Simulation summary

Q: What does r²SCAN give for In₅Pt₃Sc₂ in Cmc2₁?
A: The 5p orbital population per In atom (occupied states) is 2.2 and the DOS-weighted average of E − EF over occupied In 5p states is -3.42 eV.

Q: What does r2SCAN+U give for BiCuF₆ in Fm3̄m?
A: The largest magnetic moment from the spin density integrated over an atomic sphere is 1.15 μB.